Calculated properties

diffusion of the Si self-interstitial along the coherent interface of C54 TiSi2(001) with O-terminated α-quartz SiO2(0001), surface cells 1:1, twist θ = 0.1°, ε(SiO2) = -2.9% and -3.4%, a < b < c
functional: GGA-PBEsol
remark: the same calculation in r2SCAN missed its lab check; an idealized interface; metastable, as the host can rebuild around the defect
segregation energy relative to the same defect in bulk TiSi2 (negative = favourable): -1.63 eV